First-principles data

rutile SnO2 (space group P42/mnm), Mn on Sn's site, charge +1, spin 2, about C2v symmetry, nucleus: Sn with 6 O at 2.02 to 2.25 Å, 3.94 Å from the atom with the most spin, mean of 2 alike
functional: PBEsol on HSE06 geometries
remark: the isotropic part lacks core polarization
isotropic ¹¹⁹Sn hyperfine coupling constant A_iso: 23.8 MHz
¹¹⁹Sn dipolar hyperfine coupling T (A∥ = a_iso + 2T): 0.52 MHz